Zr₂WTi₂C₅ in R3m, Hf on the Zr site (site 1 of 2), 1-in-8 replacement
functional: MACE-MPA-0 (machine-learned potential)
substitution energy: -0.42 eV

SrVO₃ in P2₁/m, Sb on the vanadium site, 1-in-6 replacement
functional: HSE06 hybrid DFT
substitution energy: 5.85 eV

MnAl in Pm-3m, Mg substituting for Al, 1 in 16
functional: HSE06 hybrid DFT
substitution energy: 0.36 eV

B1 zirconium(IV) carbide, Ag on the Zr site, 1-in-16 replacement
functional: HSE06 hybrid DFT
remark: doubtful: it includes the strain energy of another functional's geometry
substitution energy: 7.83 eV